DFT results

Task: estimate the DFT-r2SCAN result for gold in place of an tungsten atom in amorphous W₂C (averaged over sites) (remark: not checked against measurements; a learned potential made the glass).
Answer: substitution energy (against bulk Au and bulk W) 1.53 eV

Q: What does HSE06 ΔSCF give for an O atom (bonded to 1 Si at 1.62 Å and 1 Hf at 2.03 Å with an angle of 124°; 2.9 Å from the defect's centre; 0.8 Å into the amorphous HfO2 from the SiO2/HfO2 interface nearest the channel's upper face) at an O vacancy (charge 0; 1.6 Å into the amorphous SiO2 from the SiO2/HfO2 interface nearest the channel's upper face) in a stack of (110) silicon with HfO₂ over an interlayer of SiO₂ (remark: atoms' shifts narrowly missed their lab check; one small model of the interface)?
A: The core-level O 1s binding-energy shift (relative to the same atom without the defect) is 0.10 eV.

Q: What does PBE0-D3(BJ) give for gaseous SnF4(py) (py: pyridine)?
A: The dipole moment is 9.43 D, the HOMO energy is -9.07 eV, the computed HOMO-LUMO gap is 6.55 eV, the zero-point energy is 262.2 kJ/mol, the standard entropy at 298 K is 454 J/(mol K) and the harmonic wavenumber of the strongest infrared band is 635 cm-1.

Q: What does PBE0-D3(BJ)/SMD//B3LYP-D4 with no outer waters give for the formation of trigonal bipyramidal [MoO₂F(OH)(H₂O)] (singlet) from distorted octahedral [MoO₂F(OH)(H₂O)₂] (singlet) in water (H₂O(l) used to balance the equation) (remark: not checked against measurements)?
A: The standard Gibbs energy change at 25 °C is 3.5 kJ/mol.

Task: estimate the RPBE ΔSCF on r²SCAN+rVV10 geometries result for a surface Al atom (bonded to 9 Al, and to O of the adsorbate; 0.1 Å above the adsorbate-free surface's top heavy atom; one of 3 alike) beside reacted O3 (split into 3 × O (on Al)) on clean Al(111) surface (surface concentration Γ = 0.91 nm⁻²) (remark: its lab check passed, but had no case like this; other products may be lower).
Answer: core-level Al 2p3/2 binding energy (from the Fermi level, calibrated to one measured line) 73.13 eV and core-level Al 2p3/2 binding-energy shift (relative to the substrate's own line) 0.49 eV

Task: estimate the transition-state theory on rev-vdW-DF2//r²SCAN+rVV10 result for the reaction SiH2Cl* → SiHCl* + H* (decomposition of an adsorbed fragment; the group's H moves to a surface Ge atom that is three or more bonds from its site, and its Si atom bonds to a surface Ge atom that is three or more bonds from its site) at the two atoms of one dimer (Ge-SiH2Cl and Ge-Cl) on otherwise clean Si(001)-(2×1) with a Ge top layer (2.36 nm² simulation cell) (remark: r2SCAN+rVV10 missed its lab check on barriers; a lower path may exist; a state with two lone dangling bonds may have a lower, spin-polarized form).
Answer: log10 of the rate constant of crossing the barrier in s⁻¹ (400 °C) -2.9, log10 of the rate constant of crossing the barrier in s⁻¹ (600 °C) 0.5, log10 of the rate constant of crossing the barrier in s⁻¹ (800 °C) 2.7 and log10 of the rate constant of crossing the barrier in s⁻¹ (1000 °C) 4.1

Task: estimate the RPBE//rev-vdW-DF2 result for the reaction Al(acac)(CH3)2* → Al(acac)(CH3)* + CH3* on Al-terminated RuAl(100) (acac: acetylacetonate) (remark: no saddle, as the path falls straight to the products).
Answer: energy of the proposed path's top above the adsorbed reactant 0.52 eV and energy of the proposed path's top relative to the gas-phase reactant -0.31 eV

Q: What does r²SCAN+rVV10 give for the etch reaction ZnO(s) + 2 HCl(g) + CO(g) → ZnCl2(CO)(g) + H2O(g) of solid ZnO (space group P63mc)?
A: The overall reaction energy per atom removed is -0.09 eV.

Task: estimate the PBEsol ΔSCF on r²SCAN+rVV10 geometries result for a C atom (in C9H17HfN2O3; bonded to 3 H and N; one of 3 alike) of the adsorbed product of the step O-Hf(C5H5)(NMe2)2* + O3 → O-Hf(C5H5)(NMe2)(NMeCH2-OOOH)* (earlier: HfCp(NMe2)3 binds at O-H and loses NMe2 as HNMe2) on low-cristobalite SiO₂ (101) facet terminated by single silanols at 4.9/nm² (surface concentration Γ = 0.61 nm⁻²) (remark: not checked against measurements; the product may have lower forms).
Answer: core-level C 1s binding-energy shift (relative to C bonded to 3 H and N in gaseous HfCp(NMe2)3) 0.47 eV

Task: estimate the HSE06 on r²SCAN+rVV10 geometries result for a free-standing HfO₂ slab (parent phase: antipolar orthorhombic Pbca, orientation: (100), cation layers: 6) (Miller indices referred to a 10.0 × 5.2 × 5.0 Å cell, 1 NH₃ adsorbed per 26 Å² surface cell on each side) (remark: not checked against measurements; sensitive to the arrangement of H).
Answer: magnitude of the difference between its faces' vacuum levels 0.01 eV and change in ionisation energy from the bare film (from the bulk band edge, mean of both faces) -2.18 eV

Task: estimate the DFT-r2SCAN result for a Ga atom (with a share of the trapped electrons; neighbours O at 1.86, 1.87 and 1.88 Å; nearest metal Zn at 2.54 Å; 1.76 Å from the defect) at an O vacancy (charge 0; the missing O was bonded to 2 Ga and 1 Zn; nearest metals Zn at 1.6 Å, Ga at 1.8 Å, Ga at 1.8 Å, Zn at 3.2 Å and In at 3.4 Å) in amorphous InGaZnO4 (cooled at 270 K/ps) (remark: not checked against measurements; a learned potential made the glass; with the core hole its sign may differ).
Answer: initial-state Ga 1s binding-energy shift (relative to its element's mean in the defect-free film) 0.34 eV and initial-state Ga 1s binding-energy shift (relative to the same atom without the defect) 0.49 eV

Q: What does optB88-vdW//r²SCAN+rVV10 give for HfCl4 adsorbed on a full inhibitor layer of 1,2-ethanedithiol (bound by ethanedithiol + NH2* → C2H5S2* + NH3; 3.4 per nm²) on amorphous Si3N4 with 4.3 NH2 and 4.3 NH per nm² (1.16 nm² cell) (remark: not checked against measurements; one patch of a glass that a learned potential made; the reference layer relaxed to a lower form; the slab has a lower form)?
A: The molecular adsorption energy (negative if bound) is -1.26 eV.

Q: What does rev-vdW-DF2 give for the surface reaction NH₂NH(a) → NH₂N(a) + H(a) on the N termination of ε-TaN(10-11)?
A: The N-H distance in the transition state (breaking bond) is 1.39 Å, the magnitude of the transition state's imaginary frequency (rigid slab) is 1377 cm-1, the net Bader charge on the adsorbate in the transition state is -0.86 e and the zero-point correction to the forward barrier is -0.17 eV.

Task: estimate the LAK on r²SCAN geometries result for rhombohedral InGaZnO₄ (R3m) with Lu substituting for 25% of the In (3.1×10²¹ dopants per cm³) (Ga and Zn ordered into separate layers, periodic impurities in the neutral charge state, lattice vectors from r2SCAN before doping, SOC off) (remark: the same calculation in HSE06 missed its lab check).
Answer: computed change in the band gap on doping (between the host-like band edges) 0.277 eV

Q: What does harmonic transition-state theory on optB88-vdW//rev-vdW-DF2 give for the dissociation step *CHCCHO → *HCO + *CHC on the (0001) facet of Co (remark: the same calculation in rev-vdW-DF2 missed its lab check on barriers)?
A: The log10 of the forward rate constant in s⁻¹ (200 °C) is 5.1, the log10 of the forward rate constant in s⁻¹ (300 °C) is 6.5, the log10 of the forward rate constant in s⁻¹ (400 °C) is 7.5, the log10 of the backward rate constant in s⁻¹ (300 °C, per site at unit coverages) is 8.8 and the log10 of the reaction probability per collision from the gas (300 °C) is 0.0.

Task: estimate the rev-vdW-DF2 on r²SCAN+rVV10 geometries result for Ti adatom on free-standing monovacancy graphene (one C atom missing) (remark: not checked against measurements; leaving the opening costs more).
Answer: barrier to pass through the sheet from where it lands 3.76 eV